Calculated properties

At the harmonic transition-state theory on r2SCAN+rVV10//rev-vdW-DF2 level, the conversion of adsorbed Rh(CH3)Cl2 and adsorbed hydrogen into adsorbed RhCl2 and adsorbed CH4 on Rh(111) (remark: the same calculation in rev-vdW-DF2 missed its lab check on barriers; the slab's lower magnetic state isn't used) shows a log10 of the forward rate constant in site⁻¹ s⁻¹ at 200 °C and unit coverages of 4.8, a log10 of the forward rate constant in site⁻¹ s⁻¹ at 300 °C and unit coverages of 6.2, a log10 of the forward rate constant in site⁻¹ s⁻¹ at 400 °C and unit coverages of 7.2 and a log10 of the reverse reaction rate per site in s⁻¹ at unit coverages and 300 °C of 4.6.

At the harmonic transition-state theory on optB88-vdW//rev-vdW-DF2 level, the reaction HCN* → CH* + N* on Si-terminated NbSi2(10-12) (remark: the same calculation in rev-vdW-DF2 missed its lab check on barriers; the barrier may be far too high, as the path may not begin at the reactant's lowest pose) shows a log10 k_f(200 °C) in s⁻¹ of 4.0, a log10 k_f(300 °C) in s⁻¹ of 5.7, a log10 k_f(400 °C) in s⁻¹ of 6.8 and a log10 of the reactive uptake coefficient per gas-surface collision at T = 300 °C of 0.0.

At the harmonic transition-state theory on rev-vdW-DF2 level, CH3C(C)CC(CH3)CHO(ads) → CH3C(C)CC(CH3)CO(ads) + H(ads) on the Ru(10-11) surface (remark: this method missed its lab check on barriers) shows a log10 k_f(200 °C) in s⁻¹ of 12.5, a log10 k_f(300 °C) in s⁻¹ of 12.7, a log10 k_f(400 °C) in s⁻¹ of 12.8 and a log10 of the reverse reaction rate per site in s⁻¹ at unit coverages and 300 °C of 7.3.

At the harmonic transition-state theory on RPBE//rev-vdW-DF2 level, the reaction SiSiSi* → Si2* + Si* on Ir(211) (remark: an adsorbate's atoms are at most weakly bonded to each other; the barrier may be too low, as DFT didn't follow the whole path) shows a log10 k_f(200 °C) in s⁻¹ of 6.8, a log10 k_f(300 °C) in s⁻¹ of 7.9 and a log10 k_f(400 °C) in s⁻¹ of 8.6.

At the harmonic transition-state theory on rev-vdW-DF2 level, the reaction Ti(NH)F3* → TiF3* + NH* on N/Ti-terminated TiN(100) (remark: this method missed its lab check on barriers) shows a log10 k_f(200 °C) in s⁻¹ of -14.3, a log10 k_f(300 °C) in s⁻¹ of -9.4, a log10 k_f(400 °C) in s⁻¹ of -5.9 and a log10 of the reverse reaction rate per site in s⁻¹ at unit coverages and 300 °C of 7.6.

According to harmonic transition-state theory on r2SCAN+rVV10//rev-vdW-DF2, the surface reaction C2H4_ads → CH2CH_ads + H_ads on CoSi2(110), Co/Si termination (remark: the same calculation in rev-vdW-DF2 missed its lab check on barriers) has a log10 k_f(200 °C) in s⁻¹ of 4.6, a log10 k_f(300 °C) in s⁻¹ of 6.0, a log10 k_f(400 °C) in s⁻¹ of 7.0, a log10 of the reverse reaction rate per site in s⁻¹ at unit coverages and 300 °C of 6.7 and a log10 of the reactive uptake coefficient per gas-surface collision at T = 300 °C of 0.0.

According to harmonic transition-state theory on r2SCAN+rVV10//rev-vdW-DF2, the reaction NH3* → NH2* + H* on Mo(110) precovered with 12.5 NH per nm² (1.12 nm² cell) (remark: the same calculation in rev-vdW-DF2 missed its lab check on clean surfaces' barriers) has a log10 k_f(200 °C) in s⁻¹ of 3.5, a log10 k_f(300 °C) in s⁻¹ of 5.2, a log10 k_f(400 °C) in s⁻¹ of 6.3, a log10 of the reverse reaction rate per site in s⁻¹ at unit coverages and 300 °C of 0.6 and a base-10 logarithm of the reaction probability per incident gas molecule at 300 °C, if not blocked by the layer of -5.7.

According to harmonic transition-state theory on RPBE//rev-vdW-DF2, the reaction MoCl5* → MoCl4* + Cl* on Si-terminated hexagonal MoSi2(10-11) (remark: the surface itself rearranges; it probably has a faster way to split) has a log10 k_f(200 °C) in s⁻¹ of 10.9, a log10 k_f(300 °C) in s⁻¹ of 11.3, a log10 k_f(400 °C) in s⁻¹ of 11.6, a log10 of the reverse reaction rate per site in s⁻¹ at unit coverages and 300 °C of 4.6 and a log10 of the reactive uptake coefficient per gas-surface collision at T = 300 °C of 0.0.